We ran HSE06+D3(BJ) on CSe2 (space group R-3c) and found that its computed lowest direct band-gap energy E_dir is 2.942 eV.
When Ni3Pb (space group Pm-3m) (on the lattice of Pt3Pb) is calculated with PBEsol+DMFT, the long-time d-shell moment in the paramagnet (maximum over sites) is 0.308 μB, the largest instantaneous d-electron local moment is 1.019 μB and the mass enhancement m*/m is 2.680.
When ordered Cd0.6Hg0.4Se (space group R3m) (biaxially strained by +1% in the (10-10) plane) is calculated with vdW-DF3-opt2, the strain energy Es is 1.056 meV atom⁻¹ and the avg. in-plane stress (+ = tension) is 0.597 GPa.
When L12 VIr3 is calculated with DFT (PBEsol), the electron-phonon resistivity at 300 K is 11.3 μΩ cm.
When TiNbMoZn (space group P4mm) is calculated with r2SCAN meta-GGA, the D(E) averaged from about 0.2 eV below to about 0.2 eV above EF is 0.815 states/eV per atom, the average vF is 2.865 10⁵ m/s, the unscreened plasma energy averaged over polarisation directions is 4.154 eV, the Drude plasma frequency for light polarized in the basal plane is 4.248 eV, the ħω_p,c is 3.960 eV and the orientationally averaged ρλ figure of merit is 11.25 10⁻¹⁶ Ω m².
We ran DFT (PBEsol) on BeZnSi2Bi4 (space group I-4) and found that its minimum optical phonon frequency ω_min at the Γ point (imaginary modes negative) is 40.64 1/cm.
We ran rVV10 on Sb4Te3 (space group R-3m) (at 1.5 GPa) (remark: without LO-TO splitting) and found that its top zone-centre optical mode is 165 1/cm.
We ran DFT (PBEsol) on NbRuCo2 (space group P4/mmm) (at the lattice parameters of VRuCo2) and found that its mean nearest-neighbour (NN) spacing is 2.514 Å and its average Nb-site bond length (12 nearest neighbors) is 2.526 Å.